formula  symmetry  system  theory  result
Al6S3Se2Te  P3m1  at the lattice parameters of Ga6TeSe2S3  r2SCAN+D3(BJ)  median optical transition energy 5.678 eV
rhombohedral double perovskite Ba2BiO6Ta  -  external pressure of 2 GPa  GGA-PBEsol  median optical transition energy 6.515 eV
Ga2ScB2N5  R3m  on the lattice of Ga2AlB2N5  r2SCAN meta-GGA  median optical transition energy 8.742 eV
C2CuN3  Cmcm  +2.4% [001]/[100] shear strain  HSE06+BSE  median optical transition energy 5.225 eV
AgF4Y  P4/mmm  -  TASK  median optical transition energy 13.92 eV
AsBBrH5  Cmc21  -  rev-vdW-DF2  median optical transition energy 7.945 eV
O3PbSi  Pmmn  -  r2SCAN+rVV10  median optical transition energy 7.735 eV
Mg2O4Si  P-3m1  -  SOGGA  median optical transition energy 11.75 eV
Cu2HgS4Si  I-42m  -  r2SCAN meta-GGA  median optical transition energy 4.696 eV
cubic antiperovskite Ca3GeO  Pm-3m  at 2 GPa  LAK  median optical transition energy 2.389 eV
GaMgN3Si  Cc  -  GGA-PBEsol  median optical transition energy 8.246 eV
perovskite CdO3Ti  Pnma  uniaxial strain ∥ [001]: +1.6%  r2SCAN meta-GGA  median optical transition energy 5.478 eV; strain-induced change in total energy 2.116 meV atom⁻¹; σ_uniaxial (tensile > 0) 4.043 GPa